DFT results

Within DFT (r2SCAN), Ga$_{2}$FeY$_{6}$ in P$\bar{6}$2m is found to have a net magnetic moment of 0.00 μB/atom.
Na3PaHf2Se6 in C2/m was studied in DFT (r2SCAN), where its net magnetic moment equals 0.00 μB/atom.
Within r2SCAN+rVV10, MnLa$_{4}$Se$_{7}$ in Cm is found to have a net magnetic moment of 0.00 μB/atom.
Within r2SCAN+U, monoclinic CoFeGe₂O₆ in C2/c, no. 15 is found to have a net magnetic moment of 0.00 μB/atom.
NbV3Ru4 in P4/mmm was studied in DFT (r2SCAN), where its net magnetic moment equals 0.00 μB/atom.
BaTcO4 in I41/a was studied in DFT (r2SCAN), where its net magnetic moment equals 0.00 μB/atom.
Al$_{2}$Ir$_{2}$CoFeHf$_{2}$ in P$\bar{4}$m2 was studied in DFT (r2SCAN), where its net magnetic moment equals 0.00 μB/atom.
Ni$_{9}$Mg$_{2}$Ce in R$\bar{3}$m was studied in DFT (r2SCAN), where its net magnetic moment equals 0.21 μB/atom.
NiCo$_{3}$P$_{2}$ in Pmc2$_{1}$ was studied in DFT (r2SCAN), where its net magnetic moment equals 0.00 μB/atom.
Within DFT (r2SCAN), Cr$_{5}$As in C2/m is found to have a net magnetic moment of 0.00 μB/atom.
U$_{3}$PaRb$_{4}$S$_{8}$ in R$\bar{3}$m was studied in r2SCAN+rVV10, where its net magnetic moment equals 0.00 μB/atom.
Within DFT (r2SCAN), Sr8InSn2 in C2/m is found to have a net magnetic moment of 0.06 μB/atom.
GaVI4 in P2/m was studied in r2SCAN+U+rVV10, where its net magnetic moment equals 0.00 μB/atom.
PtPd$_{14}$Te in Amm2 was studied in DFT (r2SCAN), where its net magnetic moment equals 0.22 μB/atom.
Within DFT (r2SCAN), Mn$_{7}$Zr$_{6}$ in C2/m is found to have a net magnetic moment of 0.53 μB/atom.
OsLi$_{7}$O$_{6}$ in P1 was studied in DFT (r2SCAN), where its net magnetic moment equals 0.00 μB/atom.
Within DFT (r2SCAN), PtNi$_{4}$V in P2$_{1}$/m is found to have a net magnetic moment of 0.22 μB/atom.
Within DFT (r2SCAN), Co$_{2}$Na$_{5}$S$_{4}$Br in I4mm is found to have a net magnetic moment of 0.00 μB/atom.
VFe14Al in Cmmm was studied in DFT (r2SCAN), where its net magnetic moment equals 2.10 μB/atom.
Within DFT (r2SCAN), V4Cr2Zn3C3 in C2/c is found to have a net magnetic moment of 0.00 μB/atom.
Within DFT (r2SCAN), HfMgSc$_{2}$ in R3m is found to have a net magnetic moment of 0.00 μB/atom.
Within r2SCAN+rVV10, C15H19CuN3O2 in P-1 is found to have a net magnetic moment of 0.00 μB/atom.
FeMnTi$_{2}$ in P4/mmm was studied in DFT (r2SCAN), where its net magnetic moment equals 0.39 μB/atom.
Within DFT (r2SCAN), Ba3Ca4Mg in P4/mmm is found to have a net magnetic moment of 0.00 μB/atom.
Within r2SCAN+U+rVV10, CoNiKCl$_{6}$ in P312 is found to have a net magnetic moment of 0.22 μB/atom.
Pu(OH)2Cl in P21/m was studied in r2SCAN+U, where its net magnetic moment equals 0.00 μB/atom.
Within DFT (r2SCAN), Al$_{5}$Co$_{24}$ in I$\bar{4}$3m is found to have a net magnetic moment of 1.42 μB/atom.
Y$_{2}$EuSe$_{4}$ in Pnma was studied in r2SCAN+rVV10, where its net magnetic moment equals 0.00 μB/atom.
Pu$_{2}$FeBaN$_{4}$ in Cmcm was studied in DFT (r2SCAN), where its net magnetic moment equals 0.50 μB/atom.
MnGa2I2Cl6 in C2/m was studied in r2SCAN+U+rVV10, where its net magnetic moment equals 0.45 μB/atom.
CsPdRhF6 in Imma was studied in DFT (r2SCAN), where its net magnetic moment equals 0.00 μB/atom.
Within r2SCAN+rVV10, NpSrTl$_{2}$Br$_{8}$ in P2/m is found to have a net magnetic moment of 0.25 μB/atom.